{"formula": "CaCu2Ge2", "sg": "I4/mmm", "xc": "r²SCAN", "formation energy per atom [eV per atom]": -0.4}